First-principles data

When adsorbed SiH<sub>4</sub> on NiSi(111) (mixed Ni/Si termination, Cl precoverage 6.9 nm⁻²) (periodic surface cell of 1.16 square nanometres) is calculated with rev-vdW-DF2 (remark: this method missed its lab check on clean surfaces; it binds differently on the clean surface), the change in adsorption energy from the clean surface (positive if weaker) is -0.02 eV.

When a Na atom occupying a Zn lattice site in MgZnSe<sub>2</sub> in P-4m2 (chemically ordered alloy) is calculated with r2SCAN+rVV10 with HSE06 band edges (remark: a further charge may be stable; this method missed its lab check), the highest stable charge is 0.00 e and the lowest stable charge is -1 e.

We ran DFT (r2SCAN) on an O atom (bonded to 1 In, 1 Ga and 2 Zn; 3.44 Å from the defect) at an O vacancy (charge 0; the missing O was bonded to 3 In and 1 Ga; nearest metals In at 1.9 Å, In at 2.1 Å, In at 2.3 Å, Ga at 2.9 Å and Zn at 3.3 Å) in a-InGaZnO (In:Ga:Zn = 3:1:2) (remark: not checked against measurements; a learned potential made the glass; with the core hole its sign may differ) and found that its initial-state O 1s binding-energy shift (relative to its element's mean in the defect-free film) is 0.60 eV and its initial-state O 1s binding-energy shift (relative to the same atom without the defect) is 0.02 eV.

When a Hf atom occupying a Ge lattice site neighboring a Si atom occupying a Ge lattice site in hexagonal GeO<sub>2</sub> (charge +1, spin 1/2, about C1 symmetry, nucleus: O with 1 Si at 1.61 Å and 1 Ge at 1.76 Å, 2.57 Å from the atom with the most spin) is calculated with r2SCAN on HSE06 geometries (remark: HSE06, which gave the structure, may spread the hole too far), the quadrupole coupling eQVzz/h of ¹⁷O is -5.45 MHz and the net spin on the atom (in its Voronoi cell) is 0.050 electrons.

We ran r2SCAN+rVV10 on the reaction Se-Se + HBr → Se-Br + H-Se of one molecule with one Se-Se bond in amorphous GeSe2 (at one 2.41 Å bond picked for a low transition state, with the attacked Se bonded to 1 Ge and 1 Se, and the leaving Se to 1 Ge and 1 Se at an angle of 86° to the bond, with the molecule beside it, before it reacts) (remark: a learned potential made the glass) and found that its distance from the attacked Se to the leaving Se is 2.42 Å, its distance from the attacked Se to the molecule's Br is 3.83 Å, its distance from the molecule's Br to the transferred H is 1.49 Å and its distance from the leaving Se to the transferred H is 2.18 Å.

When a Si atom occupying a Hf lattice site neighboring a Sr atom occupying a Hf lattice site in HfZrO<sub>4</sub> in Pc (polar orthorhombic phase, Hf and Zr in alternate (001) planes, charge -1, spin 1/2, about C1 symmetry, nucleus: Si with 4 O at 1.66 to 1.68 Å, part of the defect, 3.02 Å from the atom with the most spin) is calculated with PBEsol on HSE06 geometries (remark: this charge is never the stable one; the isotropic part lacks core polarization), the isotropic ²⁹Si hyperfine coupling a is 13.3 MHz and the axial ²⁹Si hyperfine coupling b (A∥ = a + 2b) is -0.61 MHz.

We ran PBEsol with a finer k-mesh on r2SCAN+rVV10 geometries on a shorted capacitor of polar (Pca21) HfO2 (001) between Ti-ended TiN(111) electrodes (8 cation planes thick, rock-salt TiN strained to fit the film, abrupt single-domain model, polarization counted from cubic fluorite, with 1 O removed for each outermost cation at its top interface, polarized toward the top interface) (remark: the same calculation in HSE06 missed its lab check; electrons in the film probably pin an interface's barrier) and found that its electron barrier (interface that the polarization points away from) is 0.88 eV, its electron barrier (interface that the polarization points toward) is 0.33 eV, its hole barrier (interface that the polarization points away from) is 3.47 eV and its hole barrier (interface that the polarization points toward) is 4.02 eV.

We ran hybrid DFT (HSE06) on C_Si near the SiO<sub>2</sub>/4H-SiC polar-face interfaces (model 3) (1.6 Å into the 4H-SiC from interface 2, the C face, (000-1), of 4H-SiC against SiO2, at a site bonded to 4 C, Fermi level at the VBM of 4H-SiC, against graphite and Si) (remark: one site in one model; not checked against measurements) and found that its formation energy (charge +2) is 1.39 eV, its formation energy (charge +1) is 1.54 eV, its formation energy (charge 0) is 1.68 eV and its formation energy (charge -1) is 5.51 eV.